Relaxed structures from a DFT study of interstitial Li at the Si core of the basal 30° Shockley partial in SiC (P63mc)

They can include metastable forms and reference structures, such as a clean host or a free molecule. Learned potentials proposed many of the starting structures, and made any amorphous part.

The defect in the dipole's cell (C448LiSi448, charge -1), relaxed in r2SCAN:
897
Lattice="19.1785 -20.1684 -0.681 18.2296 20.1684 0.7312 0 0 12.3107" pbc="T T T"
Si 11.866 0.265 0.044
Si 20.81 -2.201 0.129
C 15.395 -0.331 0.086
C 17.269 -17.956 0.191
Si 20.834 -17.332 0.192
C 20.889 -15.441 0.25
C 20.894 -5.355 0.239
Si 19.102 -4.731 0.228
C 19.048 -2.835 0.157
C 24.427 -2.804 0.179
Si 15.489 -2.219 0.193
Si 26.201 -2.143 0.177
C 15.554 -15.433 0.291
Si 19.116 -14.812 0.263
C 19.145 -12.913 0.299
C 24.505 -12.927 0.318
Si 15.59 -12.29 0.334
Si 20.928 -12.293 0.297
C 15.594 -10.403 0.329
C 20.933 -10.398 0.304
Si 17.37 -9.774 0.305
Si 22.714 -9.767 0.323
C 17.362 -7.879 0.285
C 22.705 -7.863 0.314
Si 15.582 -7.262 0.3
Si 20.916 -7.248 0.282
C 15.562 -5.376 0.272
Si 13.781 -4.756 0.312
Si 24.47 -4.704 0.273
C 13.742 -2.863 0.275
Si 10.248 -2.317 0.335
C 13.81 -12.903 0.374
C 10.258 -10.39 0.431
C 26.289 -10.404 0.383
Si 12.038 -9.774 0.38
Si 28.071 -9.773 0.449
C 12.033 -7.892 0.358
Si 10.252 -7.284 0.418
Si 26.283 -7.22 0.387
C 10.248 -5.413 0.421
C 26.277 -5.307 0.35
C 28.066 -7.859 0.474
Si 8.478 -4.783 0.494
Si 29.897 -4.705 0.54
C 8.485 -2.906 0.533
C 31.673 -5.353 0.595
C 29.937 -2.805 0.604
Si 4.996 -2.219 0.647
Si 8.663 0.25 0.588
C 3.219 -2.845 0.662
Si 31.756 -2.191 0.69
C 5.072 -0.327 0.743
C 31.871 -0.299 0.842
Si 3.323 0.316 0.772
Si 35.421 0.326 0.836
Si 30.14 0.348 0.917
C 3.425 2.203 0.869
Si 7.048 2.787 0.932
C 8.847 2.115 0.984
C 30.197 2.241 1.033
Si 33.742 2.847 0.964
C 7.091 4.685 0.995
Si 5.303 5.335 0.964
Si 7.112 7.857 1.043
Si 28.485 2.985 1.141
Si 10.696 5.294 1.121
Si 32.023 5.373 1.077
C 10.691 7.211 1.125
C 28.49 4.833 1.168
Si 26.711 5.424 1.244
C 26.71 7.299 1.237
Si 12.472 7.85 1.206
Si 28.492 7.906 1.179
C 12.465 9.752 1.215
Si 24.927 10.401 1.23
C 24.928 12.281 1.223
Si 12.473 12.92 1.246
C 24.995 2.252 1.316
Si 12.521 2.785 1.35
C 12.497 4.683 1.257
C 23.18 4.753 1.324
Si 16.076 5.348 1.327
Si 21.402 5.373 1.344
C 16.053 7.245 1.283
C 21.384 7.264 1.311
Si 17.828 7.875 1.304
Si 23.154 7.898 1.287
C 17.818 9.764 1.292
C 23.149 9.776 1.267
Si 14.249 10.388 1.26
Si 19.597 10.399 1.292
C 14.253 12.289 1.279
C 19.603 12.291 1.298
Si 17.828 12.915 1.306
Si 23.158 12.91 1.269
C 17.852 14.803 1.337
C 23.173 14.791 1.299
Si 16.082 15.438 1.336
Si 21.409 15.432 1.334
Si 25.066 0.356 1.423
C 14.34 2.189 1.419
C 19.704 2.215 1.427
Si 17.915 2.837 1.425
Si 23.219 2.868 1.371
C 17.864 4.725 1.358
C 16.132 17.332 1.398
Si 17.923 17.967 1.414
C 23.341 -0.3 1.525
Si 19.803 0.321 1.533
C 18.001 19.859 1.492
C 18.058 -0.322 1.574
Si 14.45 0.298 1.598
C 19.931 -17.959 1.717
Si 18.167 -17.328 1.738
C 16.393 -2.847 1.732
C 21.72 -2.826 1.69
Si 18.147 -2.211 1.685
Si 23.481 -2.186 1.673
C 12.663 -0.352 1.692
C 18.218 -15.438 1.796
Si 16.45 -14.809 1.83
Si 21.793 -14.818 1.799
C 21.823 -12.916 1.835
Si 18.256 -12.293 1.842
C 18.261 -10.401 1.843
Si 20.039 -9.771 1.84
C 14.694 -7.881 1.848
C 20.03 -7.872 1.824
Si 18.246 -7.255 1.816
C 18.224 -5.365 1.78
C 23.577 -5.341 1.813
Si 16.439 -4.74 1.793
Si 21.776 -4.723 1.772
C 27.2 -2.741 1.792
Si 12.827 -2.234 1.807
C 16.476 -12.913 1.865
Si 12.929 -12.276 1.922
Si 23.608 -12.298 1.854
C 12.929 -10.397 1.911
C 23.611 -10.397 1.869
Si 14.704 -9.772 1.871
Si 25.393 -9.765 1.913
C 25.386 -7.85 1.917
Si 12.913 -7.266 1.884
Si 23.594 -7.239 1.856
C 12.893 -5.379 1.867
Si 11.112 -4.757 1.943
Si 27.191 -4.675 1.89
C 11.067 -2.832 1.949
Si 9.365 -9.773 1.978
C 9.361 -7.898 1.963
Si 7.588 -7.275 2.022
Si 28.966 -7.232 2.03
C 7.597 -5.4 2.044
C 28.976 -5.323 2.047
Si 5.837 -4.749 2.103
Si 7.663 -2.257 2.114
Si 29.049 -2.171 2.141
Si 32.584 -4.726 2.157
C 5.875 -2.856 2.16
C 32.633 -2.828 2.226
Si 2.347 -2.205 2.212
C 7.825 -0.367 2.191
Si 34.435 -2.198 2.264
C 2.418 -0.314 2.288
Si 0.666 0.323 2.312
Si 6.022 0.29 2.272
Si 27.626 0.588 2.277
C 34.517 -0.306 2.364
Si 32.763 0.335 2.402
C 6.125 2.175 2.439
Si 4.342 2.82 2.425
C 29.241 -0.297 2.474
C 32.843 2.219 2.499
C 4.396 4.714 2.487
Si 9.779 2.727 2.614
Si 31.096 2.864 2.571
C 9.792 4.646 2.624
C 31.125 4.751 2.622
Si 7.999 5.307 2.558
C 8.01 7.222 2.587
C 27.613 2.378 2.706
Si 29.375 5.42 2.701
C 29.38 7.297 2.711
Si 9.793 7.846 2.654
C 9.788 9.754 2.678
Si 11.57 10.389 2.744
Si 25.846 2.929 2.824
C 25.824 4.795 2.801
Si 13.394 5.327 2.798
Si 24.052 5.4 2.847
C 13.376 7.23 2.76
C 24.043 7.283 2.824
Si 15.154 7.864 2.81
Si 20.493 7.885 2.847
Si 25.819 7.905 2.781
C 15.145 9.757 2.805
C 20.486 9.77 2.83
C 25.815 9.778 2.761
Si 16.926 10.393 2.828
Si 22.262 10.404 2.81
C 11.57 12.297 2.77
C 16.932 12.289 2.84
C 22.267 12.29 2.81
Si 15.153 12.914 2.828
Si 20.495 12.916 2.837
C 11.607 2.135 2.891
C 22.354 2.23 2.93
Si 15.236 2.823 2.947
C 15.191 4.713 2.866
C 20.526 4.736 2.894
Si 18.744 5.36 2.89
C 18.721 7.254 2.851
C 15.179 14.805 2.86
C 20.516 14.8 2.868
Si 18.749 15.437 2.885
C 18.794 17.329 2.942
C 26.053 -0.262 2.984
Si 22.44 0.337 3.044
C 17.036 2.205 2.973
Si 20.573 2.849 2.952
C 15.403 -0.335 3.13
C 20.698 -0.313 3.092
Si 17.147 0.31 3.087
C 19.048 -2.835 3.239
C 24.413 -2.806 3.25
Si 20.809 -2.201 3.212
Si 26.17 -2.185 3.21
C 17.269 -17.956 3.268
Si 20.835 -17.333 3.268
C 20.89 -15.441 3.327
Si 19.116 -14.812 3.34
C 15.562 -5.376 3.346
C 20.894 -5.355 3.32
Si 19.101 -4.731 3.308
Si 24.466 -4.71 3.349
C 13.742 -2.867 3.332
Si 15.49 -2.223 3.258
Si 11.79 0.255 3.292
C 15.554 -15.433 3.368
C 19.145 -12.913 3.377
C 24.503 -12.924 3.396
Si 15.591 -12.29 3.41
Si 20.928 -12.293 3.375
C 15.594 -10.403 3.404
C 20.933 -10.398 3.382
Si 17.37 -9.774 3.382
Si 22.714 -9.767 3.402
C 12.033 -7.892 3.435
C 17.362 -7.879 3.361
C 22.704 -7.864 3.393
Si 15.582 -7.262 3.377
Si 20.916 -7.248 3.361
C 26.28 -5.299 3.428
Si 13.782 -4.758 3.384
C 13.81 -12.903 3.451
C 10.257 -10.388 3.509
C 26.289 -10.404 3.461
Si 12.038 -9.774 3.456
Si 28.071 -9.772 3.527
Si 10.252 -7.286 3.486
Si 26.284 -7.219 3.465
C 10.247 -5.416 3.491
C 28.066 -7.857 3.551
Si 8.475 -4.79 3.583
Si 29.9 -4.713 3.62
C 8.473 -2.917 3.643
Si 10.227 -2.315 3.596
C 31.675 -5.356 3.673
C 3.219 -2.845 3.733
C 29.944 -2.813 3.692
Si 4.998 -2.219 3.716
Si 31.76 -2.189 3.772
C 5.081 -0.326 3.787
Si 3.326 0.315 3.829
Si 8.591 0.264 3.836
C 31.855 -0.297 3.935
Si 35.423 0.327 3.913
C 3.428 2.202 3.943
Si 30.113 0.365 4.013
Si 7.034 2.803 4.018
Si 33.742 2.848 4.041
Si 5.299 5.34 4.042
C 8.812 2.139 4.081
C 30.201 2.242 4.117
C 7.083 4.696 4.074
Si 7.112 7.857 4.12
C 10.217 -0.506 4.157
Si 28.478 2.934 4.235
C 28.484 4.804 4.249
Si 10.698 5.295 4.195
Si 32.023 5.373 4.154
C 10.692 7.211 4.201
C 12.503 4.688 4.328
Si 26.714 5.418 4.323
C 26.711 7.296 4.314
Si 12.473 7.85 4.283
Si 28.491 7.908 4.256
C 12.466 9.752 4.292
C 23.15 9.777 4.344
Si 14.249 10.387 4.338
Si 24.927 10.402 4.306
C 24.928 12.282 4.3
Si 12.474 12.918 4.323
Si 23.158 12.911 4.344
Li 27.486 -0.663 4.378
C 24.997 2.267 4.391
Si 12.534 2.795 4.421
Si 23.219 2.872 4.447
C 17.863 4.724 4.436
C 23.18 4.756 4.402
Si 16.074 5.347 4.405
Si 21.402 5.375 4.421
C 16.052 7.244 4.361
C 21.384 7.265 4.388
Si 17.828 7.875 4.382
Si 23.154 7.898 4.364
C 17.818 9.764 4.369
Si 19.597 10.399 4.37
C 14.254 12.288 4.357
C 19.603 12.291 4.376
Si 17.828 12.915 4.384
C 17.853 14.803 4.415
C 23.173 14.792 4.372
Si 16.083 15.438 4.414
Si 21.409 15.433 4.41
Si 25.088 0.387 4.496
C 14.356 2.191 4.491
C 19.702 2.215 4.505
Si 17.912 2.835 4.504
C 16.132 17.332 4.475
Si 17.923 17.967 4.492
C 23.36 -0.292 4.588
Si 19.794 0.321 4.614
C 18.001 19.859 4.57
C 12.847 -0.368 4.749
C 18.041 -0.321 4.654
Si 14.535 0.297 4.661
C 19.933 -17.96 4.794
Si 18.168 -17.329 4.815
C 16.382 -2.843 4.811
C 21.731 -2.821 4.769
Si 18.14 -2.21 4.764
Si 23.496 -2.177 4.762
C 18.218 -15.439 4.874
Si 16.45 -14.808 4.908
Si 21.79 -14.814 4.877
C 16.475 -12.912 4.942
C 21.821 -12.914 4.913
Si 18.256 -12.293 4.92
Si 23.608 -12.297 4.933
C 18.261 -10.401 4.921
C 23.611 -10.396 4.948
Si 14.709 -9.778 4.948
Si 20.039 -9.771 4.918
C 14.705 -7.893 4.925
C 20.029 -7.872 4.902
Si 18.245 -7.255 4.894
Si 23.595 -7.237 4.935
C 12.927 -5.419 4.944
C 18.221 -5.364 4.858
C 23.58 -5.338 4.892
Si 16.434 -4.738 4.871
Si 21.779 -4.72 4.851
C 27.2 -2.721 4.883
Si 12.872 -2.261 4.881
Si 12.93 -12.275 4.999
C 12.929 -10.396 4.988
Si 25.394 -9.763 4.991
C 9.364 -7.89 5.041
C 25.388 -7.848 4.995
Si 12.93 -7.286 4.962
Si 11.153 -4.837 5.017
Si 27.191 -4.665 4.973
C 11.167 -3.008 5.019
Si 9.367 -9.769 5.056
Si 7.587 -7.276 5.101
Si 28.966 -7.231 5.109
C 7.589 -5.405 5.124
C 28.975 -5.321 5.127
Si 5.827 -4.755 5.181
Si 32.586 -4.728 5.235
C 5.842 -2.87 5.239
Si 7.6 -2.249 5.196
C 32.638 -2.831 5.304
Si 2.354 -2.206 5.29
Si 29.083 -2.2 5.253
Si 34.438 -2.199 5.341
C 7.613 -0.358 5.291
C 2.436 -0.313 5.365
C 34.524 -0.307 5.438
Si 0.673 0.322 5.389
Si 5.926 0.306 5.363
C 29.144 -0.267 5.532
Si 32.776 0.337 5.472
C 6.101 2.189 5.52
Si 4.332 2.831 5.505
C 32.846 2.221 5.576
Si 31.1 2.869 5.648
C 4.39 4.721 5.565
Si 8.002 5.308 5.635
Si 9.797 2.74 5.682
C 9.797 4.653 5.701
C 31.127 4.754 5.698
C 8.011 7.222 5.665
Si 9.793 7.846 5.731
C 27.593 2.396 5.797
Si 29.377 5.422 5.769
C 13.375 7.228 5.839
C 29.38 7.298 5.784
C 9.788 9.754 5.756
C 25.816 9.78 5.838
Si 11.57 10.389 5.822
C 11.569 12.298 5.847
C 10.243 -0.515 5.896
Si 25.834 2.941 5.906
C 15.189 4.712 5.947
C 25.819 4.803 5.882
Si 13.391 5.324 5.879
Si 24.049 5.404 5.926
C 18.722 7.254 5.928
C 24.042 7.286 5.902
Si 15.154 7.863 5.888
Si 20.494 7.885 5.925
Si 25.819 7.906 5.858
C 15.144 9.756 5.883
C 20.486 9.77 5.908
Si 16.926 10.393 5.906
Si 22.263 10.404 5.888
C 16.932 12.289 5.918
C 22.268 12.292 5.888
Si 15.154 12.913 5.906
Si 20.495 12.916 5.915
C 15.18 14.804 5.938
C 20.517 14.801 5.945
C 25.982 -0.275 6.033
C 11.637 2.154 5.95
C 22.359 2.23 6.007
Si 15.233 2.822 6.027
Si 20.575 2.848 6.029
C 20.527 4.735 5.972
Si 18.744 5.36 5.967
Si 18.75 15.437 5.963
C 18.797 17.33 6.02
Si 22.452 0.338 6.116
C 17.034 2.206 6.055
C 15.395 -0.33 6.241
C 20.707 -0.312 6.165
Si 11.866 0.265 6.199
Si 17.143 0.312 6.185
C 17.269 -17.956 6.346
Si 20.834 -17.332 6.347
C 19.051 -2.834 6.314
C 24.434 -2.798 6.335
Si 15.489 -2.219 6.349
Si 20.813 -2.2 6.289
Si 27.602 0.622 6.259
C 15.554 -15.433 6.446
C 20.889 -15.441 6.405
Si 19.116 -14.812 6.418
C 17.361 -7.879 6.44
Si 20.916 -7.247 6.438
C 15.561 -5.376 6.427
C 20.895 -5.354 6.397
Si 19.102 -4.73 6.384
Si 24.473 -4.699 6.43
C 13.742 -2.863 6.431
Si 26.21 -2.146 6.362
C 13.81 -12.902 6.529
C 19.145 -12.913 6.454
C 24.505 -12.926 6.474
Si 15.59 -12.29 6.489
Si 20.929 -12.293 6.453
C 15.594 -10.403 6.485
C 20.933 -10.398 6.46
C 26.289 -10.403 6.539
Si 12.039 -9.774 6.535
Si 17.37 -9.774 6.46
Si 22.714 -9.766 6.479
C 12.033 -7.892 6.513
C 22.705 -7.862 6.471
Si 15.582 -7.262 6.455
Si 26.285 -7.215 6.543
C 26.283 -5.295 6.507
Si 13.78 -4.756 6.467
Si 10.248 -2.317 6.49
C 10.258 -10.389 6.586
Si 28.071 -9.772 6.605
C 28.066 -7.856 6.629
Si 10.253 -7.284 6.573
C 10.248 -5.413 6.577
Si 8.478 -4.784 6.65
Si 29.903 -4.716 6.704
C 8.485 -2.906 6.688
Si 8.663 0.25 6.743
C 31.677 -5.357 6.752
C 3.218 -2.845 6.817
C 29.956 -2.816 6.782
Si 4.996 -2.219 6.802
Si 31.77 -2.192 6.851
C 5.072 -0.327 6.898
Si 3.323 0.316 6.927
C 31.876 -0.299 6.994
Si 35.421 0.327 6.991
C 3.425 2.203 7.024
Si 30.15 0.355 7.085
C 8.847 2.115 7.139
Si 7.048 2.787 7.088
Si 33.742 2.848 7.119
Si 5.303 5.335 7.12
C 30.2 2.246 7.189
C 7.091 4.686 7.15
Si 32.023 5.374 7.232
Si 7.113 7.857 7.198
Si 28.491 2.995 7.316
C 28.492 4.84 7.328
Si 10.696 5.295 7.276
C 10.691 7.211 7.28
Si 28.492 7.906 7.334
C 12.497 4.683 7.412
Si 26.711 5.426 7.402
C 16.053 7.245 7.439
C 26.71 7.301 7.392
Si 12.473 7.85 7.361
Si 23.154 7.898 7.443
C 12.466 9.752 7.37
C 17.818 9.764 7.447
C 23.149 9.777 7.422
Si 14.25 10.387 7.415
Si 19.597 10.399 7.447
Si 24.927 10.401 7.385
C 14.254 12.288 7.435
C 24.928 12.281 7.378
Si 12.475 12.917 7.402
Si 23.158 12.91 7.424
C 25 2.253 7.473
Si 12.521 2.785 7.505
Si 23.221 2.868 7.529
C 17.864 4.725 7.513
C 23.181 4.753 7.48
Si 16.076 5.348 7.482
Si 21.403 5.373 7.499
C 21.384 7.264 7.466
Si 17.828 7.875 7.46
C 19.603 12.291 7.453
Si 17.828 12.915 7.462
C 17.852 14.803 7.492
C 23.173 14.791 7.454
Si 16.083 15.438 7.492
Si 21.409 15.432 7.49
Si 25.079 0.358 7.592
C 14.34 2.189 7.574
C 19.704 2.216 7.582
Si 17.915 2.837 7.58
C 16.132 17.332 7.553
Si 17.923 17.967 7.569
C 18.001 19.859 7.647
C 18.058 -0.322 7.729
C 23.35 -0.297 7.677
Si 19.803 0.322 7.689
C 21.731 -2.822 7.848
Si 18.147 -2.211 7.841
Si 23.499 -2.182 7.843
C 12.662 -0.352 7.847
Si 14.45 0.298 7.754
C 19.931 -17.959 7.872
Si 18.167 -17.328 7.894
C 18.224 -5.365 7.935
Si 16.439 -4.74 7.948
Si 21.78 -4.72 7.929
C 16.393 -2.847 7.887
C 18.218 -15.438 7.952
Si 16.45 -14.809 7.985
Si 21.793 -14.818 7.954
C 16.476 -12.913 8.02
C 21.823 -12.916 7.99
Si 18.256 -12.293 7.998
Si 23.608 -12.297 8.01
C 18.261 -10.401 7.998
C 23.611 -10.396 8.024
Si 14.705 -9.772 8.026
Si 20.039 -9.771 7.995
C 14.694 -7.88 8.003
C 20.03 -7.872 7.979
Si 12.913 -7.266 8.04
Si 18.246 -7.255 7.972
Si 23.596 -7.233 8.013
C 12.893 -5.379 8.023
C 23.582 -5.334 7.97
C 27.209 -2.723 7.968
Si 12.827 -2.234 7.962
Si 12.93 -12.274 8.078
C 12.929 -10.396 8.066
Si 9.365 -9.773 8.133
Si 25.394 -9.763 8.068
C 9.361 -7.898 8.118
C 25.388 -7.847 8.071
Si 11.112 -4.757 8.099
Si 27.193 -4.661 8.056
C 11.066 -2.832 8.104
Si 7.588 -7.275 8.177
Si 28.966 -7.23 8.188
C 7.597 -5.4 8.199
C 28.975 -5.323 8.206
Si 5.837 -4.749 8.258
Si 32.585 -4.726 8.316
C 5.875 -2.856 8.315
Si 7.663 -2.257 8.27
Si 29.055 -2.159 8.311
C 7.825 -0.367 8.347
C 32.636 -2.828 8.386
Si 2.347 -2.205 8.367
Si 34.437 -2.198 8.422
C 2.418 -0.314 8.444
Si 6.022 0.29 8.427
C 34.519 -0.306 8.519
Si 0.665 0.323 8.467
C 29.273 -0.293 8.623
Si 32.766 0.336 8.561
Si 27.638 0.562 8.565
C 6.125 2.175 8.594
Si 4.342 2.82 8.58
C 4.396 4.714 8.642
C 32.845 2.22 8.654
Si 31.099 2.866 8.73
Si 8 5.307 8.714
C 8.01 7.222 8.742
Si 9.779 2.727 8.769
C 9.792 4.646 8.779
C 31.127 4.753 8.777
Si 9.793 7.846 8.809
C 9.788 9.754 8.833
C 27.619 2.383 8.877
Si 29.378 5.426 8.859
C 13.376 7.23 8.916
C 29.381 7.301 8.867
Si 25.819 7.906 8.937
C 25.815 9.779 8.917
Si 11.57 10.389 8.9
C 11.569 12.297 8.925
C 11.607 2.135 9.046
Si 25.849 2.926 8.987
C 15.191 4.713 9.021
C 20.526 4.736 9.05
C 25.825 4.795 8.958
Si 13.394 5.327 8.953
Si 18.744 5.36 9.045
Si 24.053 5.399 9.004
C 18.721 7.254 9.006
C 24.043 7.283 8.979
Si 15.154 7.864 8.966
Si 20.493 7.885 9.003
C 15.145 9.757 8.961
C 20.486 9.77 8.985
Si 16.926 10.393 8.983
Si 22.262 10.404 8.966
C 16.932 12.289 8.995
C 22.267 12.29 8.966
Si 15.154 12.914 8.984
Si 20.495 12.916 8.993
C 15.179 14.805 9.016
C 20.516 14.8 9.023
Si 18.749 15.437 9.041
C 17.036 2.206 9.128
C 22.354 2.23 9.085
Si 15.236 2.823 9.102
Si 20.573 2.849 9.107
C 18.794 17.329 9.098
C 20.699 -0.312 9.245
C 26.05 -0.249 9.151
Si 17.147 0.311 9.242
Si 22.443 0.337 9.199
C 15.403 -0.335 9.285
C 17.27 -17.956 9.424
Si 20.835 -17.333 9.423
C 19.049 -2.835 9.394
C 24.448 -2.788 9.413
Si 15.489 -2.223 9.413
Si 20.812 -2.2 9.366
Si 26.234 -2.122 9.434
Si 11.79 0.255 9.448
C 15.555 -15.433 9.524
C 20.89 -15.441 9.482
Si 19.116 -14.812 9.496
C 19.145 -12.913 9.532
Si 20.929 -12.293 9.53
C 20.933 -10.398 9.537
Si 17.371 -9.774 9.537
C 17.362 -7.879 9.516
C 22.705 -7.863 9.547
Si 15.582 -7.262 9.532
Si 20.916 -7.247 9.516
C 15.562 -5.376 9.502
C 20.895 -5.354 9.474
Si 13.782 -4.758 9.54
Si 19.102 -4.73 9.463
Si 24.478 -4.694 9.507
C 13.742 -2.868 9.487
C 13.811 -12.902 9.607
C 24.503 -12.924 9.551
Si 15.591 -12.29 9.565
C 15.594 -10.403 9.559
C 26.289 -10.404 9.616
Si 12.038 -9.774 9.611
Si 22.714 -9.767 9.556
C 12.033 -7.892 9.59
Si 10.252 -7.286 9.642
Si 26.284 -7.217 9.62
C 10.247 -5.416 9.647
C 26.282 -5.302 9.585
C 10.257 -10.387 9.665
Si 28.071 -9.772 9.682
C 28.066 -7.858 9.707
Si 8.475 -4.79 9.738
C 31.673 -5.354 9.829
Si 29.897 -4.705 9.781
C 8.473 -2.917 9.799
Si 10.227 -2.315 9.751
C 3.219 -2.845 9.889
C 29.937 -2.808 9.852
Si 4.998 -2.219 9.871
Si 31.753 -2.187 9.932
C 5.081 -0.326 9.942
Si 3.326 0.316 9.984
Si 8.591 0.264 9.992
C 31.862 -0.296 10.092
Si 35.423 0.327 10.07
C 3.428 2.203 10.098
Si 30.115 0.359 10.169
C 8.812 2.139 10.236
Si 7.034 2.803 10.173
Si 33.743 2.847 10.197
C 7.083 4.696 10.229
Si 5.299 5.34 10.198
C 10.217 -0.506 10.312
C 30.205 2.243 10.272
Si 32.025 5.374 10.31
Si 7.112 7.857 10.275
Si 28.483 2.944 10.394
C 28.488 4.812 10.407
Si 10.698 5.295 10.35
C 10.692 7.211 10.356
Si 12.473 7.85 10.439
Si 28.491 7.909 10.413
C 12.466 9.752 10.448
C 24.993 2.262 10.547
C 12.503 4.688 10.483
Si 26.715 5.419 10.479
C 16.052 7.244 10.517
C 21.384 7.265 10.544
C 26.711 7.297 10.47
Si 17.827 7.875 10.538
Si 23.154 7.898 10.52
C 17.818 9.764 10.525
C 23.15 9.777 10.5
Si 14.249 10.388 10.493
Si 19.597 10.399 10.525
Si 24.927 10.402 10.462
C 14.253 12.289 10.513
C 19.603 12.291 10.531
C 24.928 12.282 10.455
Si 12.473 12.92 10.479
Si 17.828 12.915 10.54
Si 23.158 12.911 10.5
C 23.173 14.792 10.527
C 14.356 2.191 10.646
Si 12.534 2.795 10.576
Si 23.22 2.87 10.602
C 17.863 4.724 10.592
C 23.179 4.755 10.557
Si 16.074 5.347 10.56
Si 21.403 5.374 10.576
C 17.853 14.803 10.571
Si 16.083 15.438 10.57
Si 21.409 15.433 10.565
C 16.133 17.332 10.632
Si 17.924 17.967 10.648
C 23.356 -0.291 10.74
Si 25.099 0.372 10.652
C 19.702 2.215 10.66
Si 17.912 2.835 10.659
C 18.001 19.859 10.726
C 18.041 -0.321 10.809
Si 14.535 0.297 10.816
Si 19.794 0.32 10.767
C 19.934 -17.96 10.95
C 21.731 -2.822 10.923
Si 18.14 -2.21 10.918
Si 23.499 -2.176 10.911
C 12.847 -0.368 10.904
Si 18.168 -17.329 10.971
C 18.218 -15.439 11.029
Si 21.79 -14.815 11.032
Si 18.245 -7.255 11.049
C 18.221 -5.365 11.013
C 23.581 -5.337 11.044
Si 16.434 -4.738 11.026
Si 21.781 -4.72 11.004
C 16.382 -2.843 10.966
C 27.197 -2.736 11.043
Si 12.872 -2.261 11.036
Si 16.45 -14.808 11.063
C 16.475 -12.912 11.098
C 21.821 -12.914 11.068
Si 18.256 -12.293 11.075
Si 23.608 -12.298 11.088
C 12.93 -10.395 11.144
C 18.261 -10.401 11.076
C 23.611 -10.397 11.102
Si 14.709 -9.778 11.104
Si 20.039 -9.771 11.073
Si 25.393 -9.764 11.145
C 14.705 -7.893 11.081
C 20.029 -7.872 11.056
C 25.387 -7.85 11.148
Si 12.93 -7.286 11.117
Si 23.596 -7.235 11.089
C 12.927 -5.419 11.1
Si 27.189 -4.665 11.131
Si 12.93 -12.274 11.155
Si 9.367 -9.769 11.212
C 9.364 -7.89 11.197
Si 11.153 -4.837 11.173
C 11.167 -3.008 11.174
Si 7.587 -7.276 11.257
Si 28.965 -7.231 11.264
C 7.589 -5.405 11.28
C 28.973 -5.325 11.283
Si 5.827 -4.755 11.337
Si 32.585 -4.726 11.391
C 5.842 -2.87 11.395
Si 2.354 -2.206 11.445
Si 7.6 -2.249 11.351
Si 29.023 -2.151 11.377
C 7.613 -0.358 11.446
C 32.636 -2.831 11.46
Si 34.436 -2.198 11.497
C 2.436 -0.313 11.52
Si 0.673 0.322 11.545
Si 5.926 0.306 11.518
C 34.525 -0.307 11.596
Si 32.775 0.336 11.63
C 29.159 -0.266 11.673
C 6.101 2.189 11.675
C 32.848 2.22 11.732
Si 4.332 2.831 11.66
C 4.39 4.721 11.72
Si 9.797 2.74 11.837
Si 31.101 2.866 11.803
Si 8.002 5.308 11.79
C 8.011 7.222 11.82
C 27.588 2.38 11.934
C 9.797 4.653 11.856
C 31.128 4.753 11.855
Si 29.378 5.425 11.925
C 29.381 7.3 11.941
Si 9.793 7.846 11.887
C 9.788 9.754 11.911
C 25.82 4.8 12.037
Si 13.392 5.324 12.034
C 13.375 7.228 11.995
Si 15.153 7.863 12.044
Si 25.819 7.906 12.013
C 15.144 9.757 12.038
C 25.816 9.78 11.994
Si 11.57 10.389 11.977
Si 22.263 10.404 12.043
C 11.569 12.298 12.003
C 22.268 12.292 12.043
C 10.243 -0.515 12.051
C 11.637 2.154 12.106
Si 25.835 2.935 12.055
C 15.189 4.712 12.102
C 20.527 4.735 12.127
Si 18.744 5.36 12.123
Si 24.05 5.402 12.08
C 18.722 7.254 12.083
C 24.042 7.285 12.057
Si 20.494 7.885 12.08
C 20.486 9.77 12.063
Si 16.926 10.393 12.061
C 16.931 12.289 12.073
Si 15.153 12.914 12.061
Si 20.495 12.916 12.07
C 15.179 14.805 12.093
C 20.518 14.801 12.101
Si 18.75 15.437 12.118
C 25.944 -0.288 12.194
C 17.034 2.206 12.21
C 22.356 2.23 12.162
Si 15.233 2.822 12.183
Si 20.574 2.848 12.184
C 18.798 17.33 12.176
C 20.704 -0.312 12.32
Si 17.143 0.311 12.34
Si 22.45 0.337 12.266
Si 27.587 0.56 12.262
